| Formula | Symmetry | System | Method | Remark | Result |
|---|---|---|---|---|---|
| NbP2 | C2/m | +2% biaxial strain in the (001) plane | r2SCAN+D3(BJ)-ATM | - | E_strained − E_unstrained 11.83 meV per atom; average in-plane normal stress (+ tensile, − compressive) 5.364 GPa |
| IrNi12Ga3 | No. 123 | - | PBEsol | - | volume per atom 11.2 A^3/atom |
| HfTaTi2O8 | C2/m | +4.5% biaxial strain in the (001) plane, other dimensions held | PBEsol | - | net magnetization 0.08 μB per atom |
| Ni3Ga | No. 139 | [110] axis strained uniaxially by -1.5% | r2SCAN | - | mean transverse normal strain 0.578 % |
| CSe2 | No. 62 | - | r2SCAN+D3(BJ) | - | volume per atom 29.2 A^3/atom |
| Au2CuAlTe4 | No. 5 | - | MS-B86bl | doubtful: it includes the strain energy of another functional's geometry | total-energy difference E − E(ordered I-42m) 6.267 meV per atom |
| Zr6GaP2 | No. 189 | - | PET-OMat-S (machine-learned potential) | - | volume per atom 19.4 A^3/atom |
| Cd5SSeTe3 | R3m | - | LDA | doubtful: it includes the strain energy of another functional's geometry | heat of formation -0.36 eV/atom |
| Cu2SiTe3 | No. 9 | - | r2SCAN | - | volume per atom 26.0 A^3/atom |
| Zn6S2Te3Se | No. 1 | P = 4 GPa | HSE06 | - | lattice parameter along the a axis 6.978 Å; lattice parameter b 6.995 Å; c 6.996 Å; mass density 5.465 g/cm³; nearest-neighbor distance averaged over all atoms 2.395 Å; distance from sulfur to the closest atom in its first coordination shell 2.300 Å |
| C10H8N2 | No. 14 | P = 4.5 GPa | r2SCAN+rVV10 | - | directionally averaged hole effective mass (harmonic mean) 2.162 mₑ |
| Zr3TiNb2Ge4 | No. 38 | +6.75% [001]/[010] shear strain | HSE06 | - | calculated energy gap 0.00 eV |
| Co2Ni3 | No. 12 | - | MS0 | - | calculated energy gap 0.00 eV |
| Pd2AgCu2In | P-6m2 | on the lattice of Ni2AgCu2In | MS2 | - | calculated energy gap 0.00 eV |
| Re3Pt | No. 221 | - | PBEsol | - | mass density 21.56 g/cm³; nearest-neighbor distance averaged over all atoms 2.738 Å; lattice parameter along the a axis 3.872 Å; mean Re-site bond distance (CN = 12) 2.738 Å |
| CdHg3Zn3Te7 | R3m | +2.4% biaxial strain in the (0001) plane | SG4 | - | E_strained − E_unstrained 8.232 meV per atom; average in-plane normal stress (+ tensile, − compressive) 1.754 GPa |